First-principles data

When Sr2CuO2Cl2 (I4/mmm) is calculated with AM05, the density of states within about 0.4 eV of the Fermi level is 0.140 states/eV per atom.
We ran optPBE-vdW on CsCl-type CuGd(110) (9.7 Å slab) and found that its net magnetic moment is 3.6 μB/atom.
We ran optB86b-vdW on Zn3MgSe3Te(11-20) (R3m) (10.3 Å slab) (remark: doubtful: it includes the strain energy of another functional's geometry) and found that its surface energy is 0.5 J/m2.
When a tin atom occupying a niobium lattice site (4-fold site) in Nb3Si2 (P4/mbm) (1 in every 18 substituted) is calculated with r2SCAN-L, the substitution energy is 2.2 eV.
When a neutral Si vacancy (site 4 of 5) in Nb5Mo5Si6 (P1) (32-atom cell) is calculated with BEEF-vdW, the density of states within about 0.4 eV of the Fermi level is 0.629 states/eV per atom.
When a neutral Te vacancy (7-fold site) in Sc7Ge2Te2 (Imm2) (33-atom cell, from the pure elements) is calculated with DFT-PBEsol, the formation energy is 3.7 eV.
We ran rVV10 on PuBr3 (Cmcm) and found that its lattice constant a is 4.073 Å, its lattice constant b is 12.79 Å and its lattice constant c is 9.214 Å.
When Hg2CdSe2Te(100) (Cmc21) (6.6 Å slab) is calculated with DFT (LDA), the ionization energy is 5.7 eV.
When a neutral Ir-on-Ta antisite in TaNb2Ir (P42/mmc) (32-atom cell, from the pure elements) is calculated with DFT-HSE06 (remark: doubtful: it includes the strain energy of another functional's geometry), the formation energy is 0.1 eV.
We ran DFT-r2SCAN on ordered Hg0.5Zn0.5Se (Pmn21) and found that its bulk modulus is 56 GPa.
We ran DFT-HSE06 on a neutral Ir interstitial in Sc2Ir5P2 (P4/mmm) (36-atom cell, from the pure elements) (remark: doubtful: it includes the strain energy of another functional's geometry) and found that its formation energy is 4.0 eV.
When a zinc atom occupying a mercury lattice site in HgCs2F5 (P4/mmm) (1 in every 4 substituted) is calculated with DFT-r2SCAN, the density of states within about 0.4 eV of the Fermi level is 0.445 states/eV per atom.